compound, symmetry, method, result
Cs3Cr2O8H, No. 15, r²SCAN shifted to the HSE06 gap, n(0) 1.84; electronic contribution to the dielectric constant 3.37; n(589 nm) 1.89; long-wavelength Δn 0.096; birefringence value (Δn) at λ = 589 nm 0.103; Abbe number 21
TlPbSeI, No. 160, r²SCAN+rVV10 shifted to the HSE06 gap, n(0) 2.97; electronic contribution to the dielectric constant 8.83; n(589 nm) 3.56; long-wavelength Δn 0.146; birefringence value (Δn) at λ = 589 nm 0.377; direct absorption onset at α = 1 μm⁻¹ 1.95 eV
Tl2CeCl6, No. 14, r²SCAN+rVV10 shifted to the HSE06 gap, n(0) 1.98; electronic contribution to the dielectric constant 3.91; n(589 nm) 2.07; long-wavelength Δn 0.008; birefringence value (Δn) at λ = 589 nm 0.010; direct absorption onset at α = 1 μm⁻¹ 2.80 eV
HgU2I6, No. 162, r²SCAN+rVV10 shifted to the HSE06 gap, n(0) 2.05; electronic contribution to the dielectric constant 4.20; n(589 nm) 2.20; long-wavelength Δn 0.027; birefringence value (Δn) at λ = 589 nm 0.080; direct absorption onset at α = 1 μm⁻¹ 2.44 eV
Rb2LiRuF6, No. 225, r²SCAN shifted to the HSE06 gap, n(0) 1.57; electronic contribution to the dielectric constant 2.45; n(589 nm) 1.58; direct absorption onset at α = 1 μm⁻¹ 4.07 eV; theoretical absorption threshold measured from the band-gap energy 1.41 eV; direct absorption onset at α = 10 μm⁻¹ 7.09 eV
NaTlCuCl6, No. 5, r²SCAN+rVV10 shifted to the HSE06 gap, n(0) 1.85; electronic contribution to the dielectric constant 3.42; n(589 nm) 1.90; long-wavelength Δn 0.149; birefringence value (Δn) at λ = 589 nm 0.178; Abbe number 22
PdAuF6, No. 2, r²SCAN shifted to the HSE06 gap, n(0) 2.28; electronic contribution to the dielectric constant 5.20; n(589 nm) 2.91; long-wavelength Δn 0.462; birefringence value (Δn) at λ = 589 nm 1.245; direct absorption onset at α = 1 μm⁻¹ 2.24 eV
Fr2LiCmBr6, No. 225, r²SCAN+rVV10 shifted to the HSE06 gap, n(0) 1.79; electronic contribution to the dielectric constant 3.21; n(589 nm) 1.82; Abbe number 40; direct absorption onset at α = 1 μm⁻¹ 5.41 eV; theoretical absorption threshold measured from the band-gap energy 0.14 eV
Na4GaCr3O8, No. 166, r²SCAN+U shifted to the HSE06 gap, n(0) 1.89; electronic contribution to the dielectric constant 3.59; n(589 nm) 1.93; long-wavelength Δn 0.130; birefringence value (Δn) at λ = 589 nm 0.142; Abbe number 38
CaLa2Se4, No. 227, r²SCAN+rVV10 shifted to the HSE06 gap, n(0) 2.28; electronic contribution to the dielectric constant 5.19; n(589 nm) 2.43; Abbe number 11; direct absorption onset at α = 1 μm⁻¹ 3.23 eV; theoretical absorption threshold measured from the band-gap energy 0.18 eV
BiNbO4, C2/c, r²SCAN shifted to the HSE06 gap with spin–orbit coupling, n(0) 2.33; electronic contribution to the dielectric constant 5.43; n(589 nm) 2.46; long-wavelength Δn 0.418; birefringence value (Δn) at λ = 589 nm 0.492; Abbe number 13
Ac2GeI2, R-3m, r²SCAN+rVV10 shifted to the HSE06 gap, n(0) 3.08; electronic contribution to the dielectric constant 9.48; n(589 nm) 2.41; long-wavelength Δn 0.577; birefringence value (Δn) at λ = 589 nm 0.928; direct absorption onset at α = 1 μm⁻¹ 0.88 eV
KCaAs, No. 129, r²SCAN+rVV10 shifted to the HSE06 gap, n(0) 2.36; electronic contribution to the dielectric constant 5.58; n(589 nm) 2.69; long-wavelength Δn 0.047; birefringence value (Δn) at λ = 589 nm 0.053; direct absorption onset at α = 1 μm⁻¹ 2.42 eV
K2Pb3(CO3)3F2, No. 194, r²SCAN shifted to the HSE06 gap with spin–orbit coupling, n(0) 1.87; electronic contribution to the dielectric constant 3.50; n(589 nm) 1.92; long-wavelength Δn 0.187; birefringence value (Δn) at λ = 589 nm 0.206; Abbe number 24
Li2GdDyF8, No. 82, r²SCAN shifted to the HSE06 gap, n(0) 1.46; electronic contribution to the dielectric constant 2.14; n(589 nm) 1.47; long-wavelength Δn 0.013; birefringence value (Δn) at λ = 589 nm 0.013; Abbe number 130
C16H14N2O3S2, P-1, r²SCAN+rVV10 shifted to the HSE06 gap, n(0) 1.84; electronic contribution to the dielectric constant 3.37; n(589 nm) 1.90; long-wavelength Δn 0.329; birefringence value (Δn) at λ = 589 nm 0.392; Abbe number 16
Ba2PN3, No. 63, r²SCAN shifted to the HSE06 gap, n(0) 2.27; electronic contribution to the dielectric constant 5.16; n(589 nm) 2.39; long-wavelength Δn 0.015; birefringence value (Δn) at λ = 589 nm 0.019; direct absorption onset at α = 1 μm⁻¹ 2.88 eV
C10H10O4, No. 2, r²SCAN+rVV10 shifted to the HSE06 gap, n(0) 1.64; electronic contribution to the dielectric constant 2.70; n(589 nm) 1.66; long-wavelength Δn 0.179; birefringence value (Δn) at λ = 589 nm 0.191; Abbe number 46
Hf2PdPtSn2, No. 6, r²SCAN shifted to the HSE06 gap, n(0) 3.97; electronic contribution to the dielectric constant 15.7; n(589 nm) 6.08; long-wavelength Δn 0.002; birefringence value (Δn) at λ = 589 nm 0.142; direct absorption onset at α = 1 μm⁻¹ 1.82 eV
BaInF5, No. 71, r²SCAN shifted to the HSE06 gap, n(0) 1.41; electronic contribution to the dielectric constant 2.00; n(589 nm) 1.42; long-wavelength Δn 0.015; birefringence value (Δn) at λ = 589 nm 0.016; Abbe number 82
MgMn2Fe2(PO4)4, No. 1, r²SCAN+U shifted to the HSE06 gap, n(0) 2.03; electronic contribution to the dielectric constant 4.13; n(589 nm) 1.77; long-wavelength Δn 0.327; birefringence value (Δn) at λ = 589 nm 0.150; direct absorption onset at α = 1 μm⁻¹ 0.94 eV
MgGeWO6, No. 163, r²SCAN shifted to the HSE06 gap, n(0) 2.11; electronic contribution to the dielectric constant 4.47; n(589 nm) 2.18; long-wavelength Δn 0.166; birefringence value (Δn) at λ = 589 nm 0.182; Abbe number 21
Rb3PuF7, No. 8, r²SCAN shifted to the HSE06 gap, n(0) 1.44; electronic contribution to the dielectric constant 2.07; n(589 nm) 1.45; long-wavelength Δn 0.012; birefringence value (Δn) at λ = 589 nm 0.013; Abbe number 72
C15H14BrN, No. 9, r²SCAN+rVV10 shifted to the HSE06 gap, n(0) 1.85; electronic contribution to the dielectric constant 3.44; n(589 nm) 1.95; long-wavelength Δn 0.506; birefringence value (Δn) at λ = 589 nm 0.646; Abbe number 10